Simulation summary

1. Ca3MnO4 (C2/m): r2SCAN+U electron density of states mass 1.4 m_e, effective density of conduction states at 300 K 4.1e+19 per cm³, distance to the next conduction band of its spin 0.41 eV, hole mass 8.4 m_e, hole density of states mass 14 m_e, effective density of valence states at 300 K 1.3e+21 per cm³
2. Ca2Ag2Al (Immm): r2SCAN resistivity times mean free path along worst axis 35.9 ×10⁻¹⁶ Ω m²
3. Rb3KTh2Te6 (C2/m, no. 12): r2SCAN+rVV10 band centre from the valence band top (filled shells, Th 5f) -0.96 eV, electrons per atom (filled shells, Te 5s) 1.7, band centre from the valence band top (filled shells, Te 5s) -9.79 eV, electrons per atom (filled shells, Te 5p) 4.8, band centre from the valence band top (filled shells, Te 5p) -1.38 eV
4. AgIn3As2S2 (P-4m2, no. 115): r2SCAN+rVV10 electrons per atom (filled shells, Ag 4d) 9.8, band centre from the valence band top (filled shells, Ag 4d) -3.06 eV, electrons per atom (filled shells, In 5s) 1.0, band centre from the valence band top (filled shells, In 5s) -6.21 eV, electrons per atom (filled shells, In 5p) 1.6, electrons per atom (filled shells, As 4s) 1.5